- KLaO (potassium lanthanum oxide) in P4/nmm, no. 129: r²SCAN density 2.62 g/cm³, energy above competing phases 45 meV/atom, cohesive energy 4.54 eV/atom, states at Fermi level 0.34 per eV per atom
- PdAg4Au7 in P2/m: r²SCAN density 15.44 g/cm³, energy above competing phases 10 meV/atom, cohesive energy 3.37 eV/atom, states at Fermi level 0.28 per eV per atom
- RhPdIn2 in Fm-3m: r²SCAN density 10.76 g/cm³, energy above competing phases 31 meV/atom, cohesive energy 4.10 eV/atom, states at Fermi level 0.49 per eV per atom
- K2Ir8BeAl5Ge2 in I4/mmm: r²SCAN density 10.19 g/cm³, energy above competing phases 70 meV/atom, cohesive energy 5.62 eV/atom, states at Fermi level 0.40 per eV per atom
- HfNiGe (hafnium nickel germanide) in Pnma, no. 62: r²SCAN density 11.33 g/cm³, energy above competing phases 37 meV/atom, cohesive energy 5.73 eV/atom, states at Fermi level 0.12 per eV per atom
- Fe$_3$Co$_4$Ge (iron cobalt germanide) in P4/mmm, no. 123: r²SCAN density 8.56 g/cm³, energy above competing phases 6 meV/atom, cohesive energy 4.80 eV/atom, states at Fermi level 0.24 per eV per atom
- Li4Zn3S5 in I-4m2: r²SCAN density 3.07 g/cm³, energy above competing phases 20 meV/atom, cohesive energy 3.35 eV/atom
- intermetallic ScPd$_3$ in P6$_3$/mmc, no. 194: r²SCAN density 9.57 g/cm³, energy above competing phases 20 meV/atom, cohesive energy 4.93 eV/atom, states at Fermi level 0.29 per eV per atom
- MoAlSi (molybdenum aluminum silicide) in I4mm, no. 107: r²SCAN density 5.86 g/cm³, energy above competing phases 108 meV/atom, cohesive energy 4.94 eV/atom, states at Fermi level 0.68 per eV per atom
- HfW$_2$C$_2$ (hafnium tungsten carbide) in R$\bar{3}$m, no. 166: r²SCAN density 15.35 g/cm³, energy above competing phases 99 meV/atom, cohesive energy 7.91 eV/atom, states at Fermi level 0.43 per eV per atom
- Lu$_2$Nb$_3$N (lutetium niobium nitride) in P4/nmm, no. 129: r²SCAN density 9.85 g/cm³, energy above competing phases 59 meV/atom, cohesive energy 6.09 eV/atom, states at Fermi level 0.94 per eV per atom
- Zr$_2$OsIrSb$_2$ (zirconium osmium iridium antimonide) in P$\bar{4}$m2, no. 115: r²SCAN density 10.53 g/cm³, cohesive energy 6.08 eV/atom, states at Fermi level 0.921 per eV per atom
- Hf4WC4N in I4/m: r2SCAN+rVV10 density 13.56 g/cm³, energy above competing phases 150 meV/atom, cohesive energy 8.09 eV/atom, states at Fermi level 0.31 per eV per atom
- MoTe2O7 in P21/c: r²SCAN density 5.13 g/cm³, energy above competing phases -9 meV/atom, cohesive energy 4.48 eV/atom
- Cd$_3$ZnS$_4$ (cadmium zinc sulfide) in P$\bar{4}$3m, no. 215: r²SCAN density 4.63 g/cm³, energy above competing phases 13 meV/atom, cohesive energy 2.90 eV/atom
- W7Re2 in I4/mmm: r²SCAN density 19.54 g/cm³, cohesive energy 7.84 eV/atom, states at Fermi level 0.649 per eV per atom
- tetragonal LaVO$_4$ in I4$_1$/amd, no. 141: r²SCAN density 4.62 g/cm³, energy above competing phases -172 meV/atom, cohesive energy 6.61 eV/atom
- Mg2ZnTe3 in Cc: r2SCAN+rVV10 density 4.35 g/cm³, energy above competing phases 14 meV/atom, cohesive energy 2.99 eV/atom
- intermetallic Ta$_3$NbRe$_4$ in I4/mmm, no. 139: r²SCAN density 17.68 g/cm³, energy above competing phases 1 meV/atom, cohesive energy 8.03 eV/atom, states at Fermi level 0.21 per eV per atom
- LiLa$_4$Cu$_3$O$_4$Se$_4$ in P$\bar{4}$2m, no. 111: r²SCAN density 6.43 g/cm³, energy above competing phases -3 meV/atom, cohesive energy 5.50 eV/atom
- SnSe$_2$ (tin selenide) in I$\bar{4}$2d, no. 122: r2SCAN+rVV10 density 4.98 g/cm³, energy above competing phases 65 meV/atom, cohesive energy 3.31 eV/atom; vs observed: SnSe2 (P-3m1): cohesive energy = 3.03 eV per atom (heats of formation); SnSe2 (trigonal, P-3m1): density = 6.01 g/cm³
- Ba4Mn4SiO3(PO4)(P2O7)3 in P1: r2SCAN+U density 4.17 g/cm³, energy above competing phases 21 meV/atom
- Pb$_2$HfO$_4$ (lead hafnium oxide) in P4$_2$/mbc, no. 135: r²SCAN density 8.64 g/cm³, energy above competing phases 17 meV/atom, cohesive energy 5.66 eV/atom
- Hf$_5$Zr$_3$As$_2$N$_8$Te$_2$ in P3m1, no. 156: r²SCAN density 8.79 g/cm³, energy above competing phases 24 meV/atom, cohesive energy 6.47 eV/atom, states at Fermi level 0.15 per eV per atom
- Li$_{31}$Zr$_{16}$N$_{31}$ (lithium zirconium nitride) in P3m1, no. 156: r²SCAN density 4.33 g/cm³, energy above competing phases 23 meV/atom, cohesive energy 4.99 eV/atom
- Mg$_2$HgAl$_2$Se$_6$ (magnesium mercury aluminum selenide) in C2, no. 5: r²SCAN density 4.46 g/cm³, cohesive energy 3.43 eV/atom
- Mg$_4$Pd$_5$Sb$_4$ (magnesium palladium antimonide) in R3m, no. 160: r2SCAN+rVV10 density 7.33 g/cm³, energy above competing phases 8 meV/atom, cohesive energy 3.76 eV/atom, states at Fermi level 0.35 per eV per atom
- Ge$_2$TeSe in P6$_3$mc, no. 186: r2SCAN+rVV10 density 5.62 g/cm³, energy above competing phases 14 meV/atom, cohesive energy 3.47 eV/atom
- intermetallic FeNiRh$_2$Zn$_2$ in P$\bar{3}$m1, no. 164: r²SCAN density 9.79 g/cm³, cohesive energy 4.20 eV/atom, states at Fermi level 0.227 per eV per atom
- MgCdBe$_2$S$_4$ (magnesium cadmium beryllium sulfide) in P222$_1$, no. 17: r²SCAN density 3.16 g/cm³, energy above competing phases 51 meV/atom, cohesive energy 3.96 eV/atom
- Cu2Ga2TeSe3 in C2: r²SCAN density 5.66 g/cm³, energy above competing phases 14 meV/atom, cohesive energy 3.42 eV/atom
- BiIn3Te4 in Pm-3m: r2SCAN+rVV10 density 7.12 g/cm³, energy above competing phases 70 meV/atom, cohesive energy 2.86 eV/atom, states at Fermi level 0.65 per eV per atom